First-principles data

[r2SCAN] alpha-Mg3N2: elastic shear modulus = 86 GPa, tensile modulus = 207 GPa
[HSEsol] Mg4STe3 in #25: computed minimum direct energy gap = 2.64 eV, computed fundamental gap including spin–orbit effects = 2.46 eV, density = 3.55 g/cm^3, energy above the lowest-energy combination of other phases = 45 meV atom⁻¹